DFT results

| Crystal | Case | Theory | Remark | Total-energy change from separated reactants to separated products [eV] |
|---|---|---|---|---|
| Si₂Ge≡Ge• centre near the SiO$_2$/relaxed Si$_{0.5}$Ge$_{0.5}$(001) interface | 1.4 Å into the Si0.5Ge0.5 from interface 1, total charge 0, reaction: Ge• + H2 → Ge-H + H | RPBE | one path at one site in one model; the same calculation in HSE06 missed its lab check | 1.79 |
| a Si dangling bond (backed by two Si and one O) near the interface of Al2O3 on Si(001) | 0.6 Å into the Si from interface 1, the upper (001) face of Si against Al2O3, total charge 0, reaction: Si• + HCl → Si-Cl + H | RPBE | one path at one site in one model; not checked against measurements | 1.68 |
| Si$_2$N$_2$O on (001) silicon | Si dangling bond (backed by three Si, a centre of the Pb family) near the interface, 0.8 Å into the Si from interface 1, total charge 0, reaction: Si• + HF → Si-F + H | HISS | one path at one site in one model; an end point may not be fully relaxed; not checked against measurements | 0.47 |
| threefold-coordinated N with a dangling bond (bonded to two Si and one Ga) near Si$_3$N$_4$/Al$_{0.25}$Ga$_{0.75}$N interfaces on polar Al$_{0.25}$Ga$_{0.75}$N faces | 1.1 Å into the amorphous Si3N4 from interface 1, the metal face, (0001), of Al0.25Ga0.75N against Si3N4, total charge 0, reaction: N• + H2 → N-H + H | HSE06 hybrid DFT | one path at one site in one model; not checked against measurements | 0.34 |
| a Si dangling bond (backed by one Ge, one O and one Si) near the interface of HfO2/SiO2 on Si0.5Ge0.5(001) strained to Si | 0.7 Å into the Si0.5Ge0.5 from interface 1, the upper (001) face of Si0.5Ge0.5 against SiO2, total charge 0, reaction: Si• + HF → Si-F + H | RPBE | one path at one site in one model; not checked against measurements | 0.30 |
| Si DB backed by three C atoms near the interface of SiO$_2$ with the polar faces of 4H-SiC, interface model 3 | 0.6 Å into the 4H-SiC from interface 1, the Si face, (0001), of 4H-SiC against SiO2, total charge 0, reaction: Si• + HCl → Si-Cl + H | RPBE | one path at one site in one model; not checked against measurements | 0.66 |
| Si dangling bond back-bonded to three Si atoms near the HfSiO$_4$/Si(001) interface | 0.5 Å into the Si from interface 2, the lower (001) face of Si against HfSiO4, total charge 0, reaction: Si• + HF → Si-F + H | LC-ωPBE | one path at one site in one model; not checked against measurements | 0.14 |
| dangling orbital on nitrogen bridging two Si atoms close to where nitrided SiO$_2$ meets the (001) face of silicon | 1.9 Å into the amorphous SiO2 from interface 2, total charge 0, reaction: N• + H2 → N-H + H | HISS | one path at one site in one model; not checked against measurements | -0.70 |
| Ga DB (As_2O back-bonded) near Al$_2$O$_3$/In$_{0.5}$Ga$_{0.5}$As(001) with cation termination | 0.5 Å into the In0.5Ga0.5As from interface 2, the lower cation-terminated (001) face of In0.5Ga0.5As against Al2O3, total charge 0, reaction: Ga• + HF → Ga-F + H | r2SCAN+rVV10 | one path at one site in one model; not checked against measurements | 0.33 |
| unsaturated Si bond (backing atoms Ge, Ge, O) in the vicinity of the boundary between HfO$_2$/SiO$_2$ and Si$_{0.75}$Ge$_{0.25}$(001) constrained to the Si in-plane lattice parameter | 0.4 Å into the Si0.75Ge0.25 from interface 4, the lower (001) face of Si0.75Ge0.25 against SiO2, total charge 0, reaction: Si-H + HCl → Si-Cl + H2 | HSE06 hybrid DFT | one path at one site in one model; not checked against measurements | -0.69 |